First-principles data

compound & symmetry & method & E_form [eV atom⁻¹] \\
\hline
Co3RuNi2Ga6 & I4mm, No. 107 & PET-OMat-S (machine-learned potential) & -0.3 \\